DFT results

* vacant C site near the interface of Al2O3 on 4H-SiC(0001), 4.0 Å into the 4H-SiC from interface 1, the Si face, (0001), of 4H-SiC against Al2O3, at a site bonded to 4 Si: DFT-HSE06 (remark: one site in one model; this method missed its lab check) optical charge-transition level from charge +2 to +1, relative to the 4H-SiC VBM 2.09 eV, E_rel (q: +2 → +1, after the vertical transition) 0.58 eV, optical charge-transition level from charge +1 to +2, relative to the 4H-SiC VBM 0.81 eV, E_rel (q: +1 → +2, after the vertical transition) 0.70 eV, ΔQ (+2/+1) 2.2 amu^½ Å
* a Si vacancy near the interface of SiO2 on 4H-SiC(1-100), 2.1 Å into the 4H-SiC from interface 2, at a site bonded to 4 C: DFT-HSE06 (remark: one site in one model; one charge is only metastable; this method missed its lab check) optical charge-transition level from charge -2 to -3, relative to the 4H-SiC VBM 3.60 eV, E_rel (q: -2 → -3, after the vertical transition) 0.43 eV, optical charge-transition level from charge -3 to -2, relative to the 4H-SiC VBM 2.72 eV, E_rel (q: -3 → -2, after the vertical transition) 0.45 eV, ΔQ (-2/-3) 1.0 amu^½ Å